Computed values

TiPtS2Se2 (P3m1, trigonal)
functional: r²SCAN+D3(BJ)
remark: without LO-TO splitting
highest zone-center phonon: 346 cm-1

L12 MnPd3 (Pm-3m)
functional: WC
magnetic moment: 1.13 μB/atom

In5ScN6 (P31m, trigonal)
functional: DFT-PBEsol
remark: doubtful
static dielectric constant: 13.3

Cu2In (Cmcm, orthorhombic)
functional: r²SCAN+SOC
formation energy: 0.01 eV/atom
experimental value: Cu2In (η, P63/mmc): formation enthalpy = -24 kJ/mol, or -0.0829 eV/atom